La4InCl5 [C2/m], neutral La vacancy (next to 4 Cl and 2 In), 30-atom cell, from the pure elements / hybrid DFT (HSE06) (remark: doubtful: it includes the strain energy of another functional's geometry) / formation energy 0.97 eV